First-principles data

According to TASK, monoclinic Li2In2SiS6 (space group Cc) (with r2SCAN cell and atomic positions) has a calculated E_gap of 3.58 eV. As measured, Li2In2SiS6 (Cc) has a band gap of 3.61 eV.
According to HSE06+D3, zinc oxide has a calculated E_gap of 2.56 eV. When ZnO (P63mc) is measured, the band gap is 3.4 eV (298 K).
According to r2SCANh, Tl4Ta2S11 (space group P-1) (on the r2SCAN+rVV10 structure) has a calculated E_gap of 2.15 eV.
According to PBE+D3, c-zirconia has a calculated E_gap of 3.36 eV. When it is measured, the band gap is 5.8 eV (cubic fluorite, indirect).